According to rev-vdW-DF2//r2SCAN+rVV10, the removal of one surface atom as CuBr(g) on Br-adsorbed Cu(100) (θ = 11.8 Br/nm², initially adsorbate-free surface) (cell area 1.01 nm²) (remark: not checked against measurements; a rebuilt layer, which a real surface needn't reach; an upper bound) has a removal energy of the most easily removed site found, with surface species providing any ligands of 2.31 eV.
At the rev-vdW-DF2//r2SCAN+rVV10 level, the removal of one surface atom as H2O(g) on initially bare amorphous HfO2, after adsorbing 10.0 HF per nm² (1.20 nm² cell) (remark: not checked against measurements; a rebuilt layer, which a real surface needn't reach; an upper bound; one patch of a glass that a learned potential made) shows a removal energy of the most easily removed site found, with surface species providing any ligands of 1.15 eV.
At the r2SCAN+rVV10 level, the removal of one surface atom as Al(g) on O-adsorbed Al(111) (θ = 3.6 O/nm², initially adsorbate-free surface) (cell area 0.83 nm²) (remark: not checked against measurements; an upper bound) shows a removal energy of the most easily removed site found, with surface species providing any ligands of 4.91 eV.
According to RPBE//r2SCAN+rVV10, the removal of one surface atom as RuO3(g) on O-adsorbed Ru(10-10) (θ = 17.4 O/nm², initially adsorbate-free surface) (cell area 0.92 nm²) (remark: not checked against measurements; a rebuilt layer, which a real surface needn't reach; an upper bound; r2SCAN+rVV10's magnetism here may be an artefact) has a removal energy of the most easily removed site found, with surface species providing any ligands of 3.14 eV.
According to rev-vdW-DF2//r2SCAN+rVV10, the removal of one surface atom as GeF4(g) on clean p(2×2)-reconstructed Ge(100) surface with asymmetric (buckled) dimers after uptake of 12.5 F atoms/nm² (cell area 1.28 nm²) (remark: not checked against measurements; a rebuilt layer, which a real surface needn't reach; an upper bound) has a removal energy of the most easily removed site found, with surface species providing any ligands of 1.31 eV.
According to RPBE//r2SCAN+rVV10, the removal of one surface atom as SiCl4(g) on Si(110), with one H on each top Si atom, after replacing 4.8 H per nm² by Cl (1.25 nm² cell) (remark: not checked against measurements; an upper bound) has a removal energy of the most easily removed site found, with surface species providing any ligands of 3.91 eV.
According to rev-vdW-DF2//r2SCAN+rVV10, the removal of one surface atom as WF6(g) on F-adsorbed W(110) (θ = 28.3 F/nm², initially adsorbate-free surface) (cell area 0.85 nm²) (remark: not checked against measurements; a rebuilt layer, which a real surface needn't reach; an upper bound) has a removal energy of the most easily removed site found, with surface species providing any ligands of 0.10 eV.
According to rev-vdW-DF2//r2SCAN+rVV10, the removal of one surface atom as H2O(g) on fluorinated α-Al2O3(0001), with 15.3 bridging F per nm², after adsorbing 5.8 HF per nm² (1.37 nm² cell) (remark: not checked against measurements; a rebuilt layer, which a real surface needn't reach; an upper bound) has a removal energy of the most easily removed site found, with surface species providing any ligands of 1.50 eV.
At the rev-vdW-DF2//r2SCAN+rVV10 level, the removal of one surface atom as Ni(g) on H-adsorbed Ni(100) (θ = 8.3 H/nm², initially adsorbate-free surface) (cell area 0.96 nm²) (remark: not checked against measurements; an upper bound; its electronic state is in doubt) shows a removal energy of the most easily removed site found, with surface species providing any ligands of 5.54 eV.
At the r2SCAN+rVV10 level, the removal of one surface atom as MoF4(g) on initially bare Mo(100), after adsorbing 7.6 F per nm² (0.79 nm² cell) (remark: not checked against measurements; an upper bound; r2SCAN+rVV10's magnetism here may be an artefact) shows a removal energy of the most easily removed site found, with surface species providing any ligands of 7.53 eV.
At the rev-vdW-DF2//r2SCAN+rVV10 level, the removal of one surface atom as ZnBr2(g) on initially bare wurtzite ZnO(10-10) with 3.0 O per 100 Å² each replaced by 2 Br (cell area 1.34 nm²) (remark: not checked against measurements; a rebuilt layer, which a real surface needn't reach; an upper bound) shows a removal energy of the most easily removed site found, with surface species providing any ligands of 2.49 eV.
According to r2SCAN+rVV10, the removal of one surface atom as GaCl3(g) on formerly bare GaN(10-10) after exchanging 3.0 N per nm² for Cl at 3 Cl per N (cell area 0.99 nm²) (remark: not checked against measurements; a rebuilt layer, which a real surface needn't reach; an upper bound) has a removal energy of the most easily removed site found, with surface species providing any ligands of 3.17 eV.
At the rev-vdW-DF2//r2SCAN+rVV10 level, the removal of one surface atom as TiF(g) on bare TiN(100) following fluorine adsorption, 1.4 × 10¹⁴ cm⁻² F added (cell area 0.71 nm²) (remark: not checked against measurements; an upper bound) shows a removal energy of the most easily removed site found, with surface species providing any ligands of 8.04 eV.
According to r2SCAN+rVV10, the removal of one surface atom as AlF3(g) on surface formed by adsorbing HF on bare AlN(10-10) at an areal density of 3.2 nm⁻² (cell area 0.93 nm²) (remark: not checked against measurements; an upper bound) has a removal energy of the most easily removed site found, with surface species providing any ligands of 7.60 eV.
According to r2SCAN+rVV10, the removal of one surface atom as InCl3(g) on OH-terminated a-InGaZnO$_4$ (rearranged) after substitution of Cl for 5.2 OH per nm² (cell area 1.16 nm²) (remark: not checked against measurements; a rebuilt layer, which a real surface needn't reach; an upper bound; one patch of a glass that a learned potential made) has a removal energy of the most easily removed site found, with surface species providing any ligands of 6.12 eV.
According to HSE06//r2SCAN+rVV10, the removal of one surface atom as SiF(g) on F-substituted 4H-SiC(0001):OH (initially one OH per top-layer Si, 6.1 OH nm⁻² replaced) (cell area 0.98 nm²) (remark: not checked against measurements; an upper bound; on the hexagonally stacked one of this polytype's two terraces; the starting surface has a lower form) has a removal energy of the most easily removed site found, with surface species providing any ligands of 9.51 eV.
At the RPBE//r2SCAN+rVV10 level, the removal of one surface atom as SiF3(g) on 2×1-reconstructed Si$_{0.5}$Ge$_{0.5}$(100) surface, one H on each dimer atom, after it has adsorbed 2.4 HF per nm² (cell area 1.23 nm²) (remark: not checked against measurements; a rebuilt layer, which a real surface needn't reach; an upper bound; one random arrangement of the alloy) shows a removal energy of the most easily removed site found, with surface species providing any ligands of 2.55 eV.
At the RPBE//r2SCAN+rVV10 level, the removal of one surface atom as SiF4(g) on rearranged model of F-containing a-SiO$_2$ with O replaced at an areal density of 4.1 nm⁻² by 2 F per O (cell area 1.45 nm²) (remark: not checked against measurements; a rebuilt layer, which a real surface needn't reach; an upper bound; one patch of a glass that a learned potential made) shows a removal energy of the most easily removed site found, with surface species providing any ligands of 0.38 eV.
According to r2SCAN+rVV10, the removal of one surface atom as IrH(g) on H-adsorbed Ir(111) (θ = 3.9 H/nm², initially adsorbate-free surface) (cell area 0.76 nm²) (remark: not checked against measurements; an upper bound) has a removal energy of the most easily removed site found, with surface species providing any ligands of 8.94 eV.